Simulation summary

With r²SCAN, we obtain for an isolated Cu solute atom in rhombohedral NiCoSi4 in R-3m a solution energy of Cu on the Si site of 0.68 eV, a Si-site substitutional solution enthalpy of Cu at solute saturation of 0.70 eV and a change in supercell volume on replacing one silicon atom with copper of 1.2 Å³.